TaNbO$_5$ in #6; r2SCAN; cell parameter a: 3.842 Å; b-axis length: 3.858 Å; c: 6.797 Å; ρ: 6.067 g/cm3; mean NN distance: 1.924 Å; β angle of the conventional unit cell: 106.0 degrees
RuCo$_2$NiAl$_2$ in #156, under 2.5 GPa; PBEsol; magnetic moment: 0.29 μB per atom